{"compound": "TaAs2", "space_group": "No. 12", "system": "shear strain of +0.75% between the [010] and [001] directions", "method": "GGA-PBEsol", "energy relative to the unstrained cell [meV/atom]": 0.332, "shear stress [GPa]": 0.810}